DFT results

Task: estimate the rev-vdW-DF2 result for O3 adsorbed on the (10-15) face of ruthenium with an existing adlayer of 1.8 EtCp/nm² (lateral cell area: 1.69 nm²) (remark: includes a transfer of charge that depends on the cell, and is probably overstated; an adsorbed state may be short-lived; only a state on top of the layer, and a chemisorbed one may have been missed; it may split as it lands).
Answer: longest O-O bond length within the adsorbate 1.35 Å